DFT results

crystal & case & functional & remark & result \\
\hline
bare Cu(111) & reaction C2H5* + H2O → C2H6 + OH* at a full inhibitor layer of iodoethane (bound by EtI → C2H5* + I*; 2.7 per nm²), 1.48 nm² cell & r2SCAN+rVV10 & - & Bader atomic charge of the C atom taking part in the reaction, at the transition state -0.35 e; Bader atomic charge of the O atom taking part in the reaction, at the transition state -1.20 e; Bader atomic charge of the H atom taking part in the reaction, at the transition state 0.52 e \\
clean Mo(110) & reaction SiPh(OMe)3 → C9H13O3Si* + H* (by C-H scission; SiPh(OMe)3 = trimethoxy(phenyl)silane), slab cell with a surface area of 1.12 nm² & r2SCAN+rVV10 & crowded by its periodic images & Bader atomic charge of the C atom taking part in the reaction, at the transition state 0.24 e; Bader atomic charge of the H atom taking part in the reaction, at the transition state -0.13 e \\
clean Ru(0001) & reaction Ru(tmm)(CO)3 → C7H5O3Ru* + H* (by C-H scission; Ru(tmm)(CO)3 = tricarbonyl(trimethylenemethane)ruthenium) at a full inhibitor layer of bis(dimethylamino)dimethylsilane (bound by SiMe2(NMe2)2 → SiC6H17N2* + ½ H2; 1.9 per nm²), slab cell with a surface area of 1.57 nm² & r2SCAN+rVV10 & an unconfirmed saddle; the inhibitors move aside, over an unknown barrier & Bader atomic charge of the C atom taking part in the reaction, at the transition state -0.37 e; Bader atomic charge of the H atom taking part in the reaction, at the transition state -0.06 e \\
clean W(110) & reaction HfCp(OMe)3 → C8H13HfO3* + H* (by C-H scission; HfCp(OMe)3 = (cyclopentadienyl)trimethoxohafnium) at a full inhibitor layer of bis(dimethylamino)dimethylsilane (bound by SiMe2(NMe2)2 → SiC4H12N* + C2H6N*; 1.3 per nm²), less one molecule per cell,, slab cell with a surface area of 1.48 nm² & r2SCAN+rVV10 & - & Bader atomic charge of the C atom taking part in the reaction, at the transition state -0.51 e; Bader atomic charge of the H atom taking part in the reaction, at the transition state -0.13 e \\